DFT results

Crystal & Space group & Case & Theory & Result \\
\hline
Mg(OH)2·H2O & C2 & - & rev-vdW-DF2 & ΔE$_{f}$ -1.48 eV per atom \\
TiVBe$_{4}$ & #164 & - & r2SCAN meta-GGA & magnetic moment per atom 0.00 μB per atom \\
Li8MgGe & R-3m & no spin & DFT (PBE) & ΔE$_{f}$ -0.15 eV per atom \\
SrCu2S2 & P-3m1 & - & HSE06 hybrid DFT & ΔE$_{f}$ -1.10 eV per atom \\
LuYAl₂O₆ & Pmn2₁ & - & G0W0@r2SCAN & minimum over k of E$_{c}$(k) − E$_{v}$(k) in r2SCAN-based G0W0 8.75 eV; offset of the smallest direct gap above the band gap in G0W0 starting from r2SCAN 0.05 eV \\
HgPt(CN)$_{2}$ & #139 & - & r2SCAN+rVV10 & density ρ 7.73 g/cc; E$_{hull}$ (compound itself excluded from the hull) 510 meV atom⁻¹; cohesion energy 4.85 eV per atom \\
UNi$_{3}$Al$_{2}$ & #191 & - & r2SCAN meta-GGA & calculated energy gap 0.00 eV \\
wakefieldite-(Nd) (NdVO$_{4}$) & - & - & r2SCAN meta-GGA & ΔE$_{f}$ -3.27 eV per atom \\